{"formula": "Hg2SiTe4", "sg": "I-42m, No. 121", "xc": "PBEsol", "remark": "without LO-TO splitting", "highest zone-center phonon frequency [cm⁻¹]": 354}
{"formula": "Cd2Hg2ZnSe5 (cadmium mercury zinc selenide)", "sg": "Cm, No. 8", "xc": "PET-OMAD-S (machine-learned potential)", "remark": "without LO-TO splitting", "highest zone-center phonon frequency [cm⁻¹]": 208}
{"formula": "CdZn3SeTeS2", "sg": "Pmm2", "xc": "PBEsol", "remark": "doubtful", "hole mass (harmonic mean over directions) [m_e]": 0.247}
{"formula": "Sb4Se4TeS", "sg": "P2/m, No. 10", "xc": "rVV10", "shear modulus (Hill average) [GPa]": 21.86, "Young's modulus (Hill average) [GPa]": 55.09, "highest zone-centre vibration of the computed cell [cm⁻¹]": 189.8, "energy of mixing from Sb2Se2Te and Sb2Se2S in the R-3m structure [meV/atom]": 19.41, "Poisson's ratio (Hill average)": 0.260}
{"formula": "RhCu3", "sg": "Pmm2", "xc": "optB88-vdW", "volume [Å³ per atom]": 12.6}
{"formula": "intermetallic SrPtNi", "sg": "Imma, No. 74", "xc": "PBEsol", "remark": "without LO-TO splitting", "highest zone-center phonon frequency [cm⁻¹]": 206}
{"formula": "La4P3Sb", "sg": "Cmmm, No. 65", "xc": "r²SCAN", "elastic Debye temperature [K]": 299.9}
{"formula": "ScInSe2 (scandium indium selenide)", "sg": "Amm2, No. 38", "case": "keeping the PrInSe2 lattice", "xc": "SevenNet-0 (machine-learned potential)", "lowest optical phonon at the zone centre (negative if imaginary) [cm⁻¹]": -56.59}